crystal	symmetry	case	functional	magnetization M [μB/atom]
FePt2Ni	P4/mmm, No. 123	-1.5% isotropic strain within the (001) plane	HISS	1.4
NbMoCo10	P312, No. 149	at 1.5 GPa	r²SCAN	1.2